N₅₇.₁₄Si₄₂.₈₆ glass, Cl interstitial, mean over sites
functional: r²SCAN
remark: the same calculation in HSE06 failed its lab check in oxides; a learned potential made the glass
trap level Et − Ev (+/0): 0.58 eV
acceptor ionization energy (0/-): 0.44 eV
trap level Et − Ev (+/-): 0.51 eV

O₇₁.₄₃Ta₂₈.₅₇ glass, N interstitial, mean over sites
functional: r²SCAN
remark: the same calculation in HSE06 failed its lab check; a learned potential made the glass
trap level Et − Ev (+/0): 1.65 eV
acceptor ionization energy (0/-): 2.24 eV
trap level Et − Ev (-/2-): 2.41 eV
trap level Et − Ev (2-/3-): 1.72 eV
trap level Et − Ev (0/2-): 2.33 eV
trap level Et − Ev (-/3-): 2.07 eV

O₆₆.₆₇Ti₃₃.₃₃ glass, S substitutional on Ti, mean over sites
functional: HSE
remark: this method failed its lab check; a learned potential made the glass; the carrier often lies away from the defect
trap level Et − Ev (2+/+): 3.35 eV
trap depth Ec − Et (2+/+): 0.89 eV
trap level Et − Ev (+/0): 2.78 eV
donor ionization energy (+/0): 1.46 eV
acceptor ionization energy (0/-): 3.65 eV
trap depth Ec − Et (0/-): 0.59 eV